Calculated properties

formula; symmetry; system; method; result
Ge2LaPd4(001); No. 136; 5.9 Å thick layer; HSE06; density of states within about 0.2 eV of the Fermi level 0.652 states/eV per atom
AlB2(10-11); No. 191; 14.2 Å thick layer; SCAN+rVV10; density of states within about 0.2 eV of the Fermi level 0.081 states/eV per atom
Fe3Sn; -; (10-10) film, about 9 Å thick, with Pb for the outermost Sn; BLYP; "density of states within about 0.2 eV of the Fermi level 0.725 states/eV per atom; spin polarisation near the Fermi level -20.40 %; largest spin moment on one atom 2.518 μB"
TiRh5Ga4; P4/mmm; -; r2SCAN; density of states within about 0.2 eV of the Fermi level 0.385 states/eV per atom
AgMgZn2(100); No. 119; 8.2 Å thick layer; r2SCAN; density of states within about 0.2 eV of the Fermi level 0.307 states/eV per atom
AlLa6Sb2(10-10); No. 189; 7.3 Å thick layer; rMS-RPBEl; density of states within about 0.2 eV of the Fermi level 1.692 states/eV per atom
SnVW(110); No. 139; 8.9 Å thick layer; WC; "density of states within about 0.2 eV of the Fermi level 0.902 states/eV per atom; spin polarisation near the Fermi level -5.28 %; largest spin moment on one atom 0.945 μB"
AgCaGe2(010); No. 11; 4.2 Å thick layer; HISS; density of states within about 0.2 eV of the Fermi level 0.531 states/eV per atom